Q: What does PW91 give for Pt$_{3}$Cu (Pmmm, No. 47) (under an applied pressure of 10 GPa)?
A: The electronic density of states near the Fermi level (within about 0.2 eV) is 1.334 states/eV per atom.

Q: What does PBE give for FeNi2TeO6 (R3) (remark: doubtful)?
A: The electronic density of states near the Fermi level (within about 0.2 eV) is 0.103 states/eV per atom and the spin polarisation near the Fermi level is -67.89 %.

Task: estimate the optB88-vdW result for KCuCrN$_{2}$ (P-4m2, No. 115) (remark: doubtful).
Answer: electronic density of states near the Fermi level (within about 0.2 eV) 0.356 states/eV per atom and spin polarisation near the Fermi level 75.82 %

Q: What does PBE give for Pt$_{3}$PdSi$_{4}$ (Pm, No. 6)?
A: The electronic density of states near the Fermi level (within about 0.2 eV) is 0.233 states/eV per atom.

Task: estimate the optB88-vdW result for CuAg (Pm-3m, No. 221).
Answer: electronic density of states near the Fermi level (within about 0.2 eV) 0.294 states/eV per atom, Fermi velocity averaged over the Fermi surface 12.61 10⁵ m/s, Voigt–Reuss–Hill shear modulus 24.51 GPa, aggregate Young's modulus Y (VRH) 68.68 GPa, stiffness matrix element C11 119.5 GPa and stiffness matrix element C12 113.7 GPa

Task: estimate the PBEsol result for CdSiS$_{2}$ (P-6m2, No. 187).
Answer: electronic density of states near the Fermi level (within about 0.2 eV) 0.211 states/eV per atom

Q: What does LAK give for TaTi2NiSi4 (Pm) (remark: doubtful: the average over energy may be far from the value at the Fermi level itself, and can even change the other way)?
A: The electronic density of states near the Fermi level (within about 0.2 eV) is 0.453 states/eV per atom.

Task: estimate the WC result for NbSb$_{2}$ (C2/m, No. 12) (biaxially strained by +1.6% in the (010) plane) (remark: doubtful).
Answer: electronic density of states near the Fermi level (within about 0.2 eV) 0.174 states/eV per atom